First-principles data

When monoclinic AuAgP₃ in #12 is calculated with DFT-HSE06, the calculated minimum vertical gap between the valence and conduction bands is 1.44 eV.

When orthorhombic CuSmBaS₃ in #63 is calculated with DFT-HSE06 (remark: 4f levels left out), the calculated minimum vertical gap between the valence and conduction bands is 2.32 eV.

We ran DFT-HSE06 on matlockite-type calcium fluorobromide and found that its calculated minimum vertical gap between the valence and conduction bands is 6.49 eV.

When monoclinic Ta₂SiTe₄ in #14 is calculated with DFT-r2SCAN, the calculated minimum vertical gap between the valence and conduction bands is 0.54 eV.

We ran DFT-r2SCAN on Tl4PbO3 in R3m and found that its calculated minimum vertical gap between the valence and conduction bands is 0.79 eV.

We ran DFT-HSE06 on orthorhombic Na₂GeN₂ in #72 and found that its calculated minimum vertical gap between the valence and conduction bands is 3.04 eV, its D_calc is 3.53 g/cm3 and its E_compound − E_competing phases is 16 meV per atom.

When CsNaSnSe3 in Cmcm is calculated with DFT-HSE06, the calculated minimum vertical gap between the valence and conduction bands is 1.47 eV.

We ran DFT-HSE06 on orthorhombic PdCs₃Sb in #63 and found that its calculated minimum vertical gap between the valence and conduction bands is 0.22 eV.